Q: What does DFT (PBEsol) give for a 2D sheet of TaSnSe4 (remark: doubtful)?
A: The WF is 5.26 eV.

Task: estimate the DFT (PBE) result for the (10-10) surface of wurtzite CuI [P63mc] (11.1 Å film).
Answer: average nearest-neighbour interatomic distance 2.585 angstrom, film thickness (nucleus to nucleus) 8.971 angstrom and shortest interatomic distance 2.521 angstrom

Q: What does DFT (r2SCAN) give for a (11-20)-oriented surface of B4 MgSe (10.5 Å thick film) (remark: doubtful: it includes the strain energy of another functional's geometry)?
A: The surface formation energy is 0.52 J/m².

Q: What does PBE+rVV10L give for a (110) film of NaCl (about 8 Å thick, with Ag for the outermost Na)?
A: The conduction band minimum below the vacuum level is 4.42 eV.